DFT results

formula	case	theory	remark	result
oxygen-vacancy–selenium complex near the interface of an amorphous Al2O3 film on amorphous InGaZnO4	0.6 Å into the amorphous Al2O3 from interface 1	HSE	one site in one model; includes a wider rearrangement of the stack; not checked against measurements	binding energy with respect to atomic Se (positive = exothermic binding), q = 0 → 0 4.12 eV
initially clean InP(110) after adsorption of 2.7 F atoms per nm²	1.47 nm² cell	r²SCAN+rVV10	a rebuilt layer, which a real surface needn't reach	mean Bader charge before modification of surface P bonded to 2 F of the added atoms -0.82 e; ⟨q_Bader⟩ after modification, surface P coordinated by 2 added F 1.49 e